Simulation summary

According to r²SCAN, SrAg2GeO4 (space group I222, #23) has a hydrostatic pressure coefficient of the energy gap of -15.9 meV/GPa, a theoretical dE_g/d ln V of 1.35 eV, a theoretical direct-gap volume deformation potential aV of 0.94 eV and a hydrostatic bulk modulus of 84.6 GPa.
At the r2SCAN+rVV10 level, Tl3BiTe (space group P2_1/m, #11) shows a smallest bismuth–bismuth separation d_min of 3.09 angstrom, a NN Tl–Te separation of 3.17 angstrom and a NN Tl–Bi separation of 3.28 angstrom.
At the HSE06 level, K2CdSbH (space group P21/m) shows a theoretical band-gap energy of 1.5 eV.
At the r2SCAN shifted to the HSE06 gap level, Ag2Si2O5 (space group Pbcn, #60) shows a photon energy at which the direct absorption coefficient reaches 1 μm⁻¹ of 3.42 eV, a theoretical excess of the optical onset over the energy gap of 0.55 eV, a photon energy at which the direct absorption coefficient reaches 10 μm⁻¹ of 5.38 eV, an absorption coefficient at 589 nm from direct transitions of 0.00 per μm and a theoretical maximum power conversion efficiency of a 0.5 μm thick solar cell from direct absorption of 1.7 %.